Computed values

Formula  Space group  System  Functional  Remark  Result
CoPt2Pd  R-3m  -  HSE12  -  density of states within about 0.2 eV of the Fermi level 0.346 states/eV per atom; spin polarisation near the Fermi level -26.03 %; largest spin moment on one atom 2.397 μB
Zr8C3N2  C2/m  (110) surface, 5.6 Å film  LDA  -  density of states within about 0.2 eV of the Fermi level 1.095 states/eV per atom
TiPdSi  P-62m  -  PBEsol  -  density of states within about 0.2 eV of the Fermi level 0.556 states/eV per atom; shear modulus (Hill average) 88.07 GPa; Young's modulus (Hill average) 227.4 GPa; elastic constant C11 294.3 GPa; elastic constant C12 119.3 GPa; elastic constant C13 141.9 GPa
PtPd3Bi8  R-3  (0001) surface, 3.9 Å film  optB88-vdW  doubtful  density of states within about 0.2 eV of the Fermi level 0.271 states/eV per atom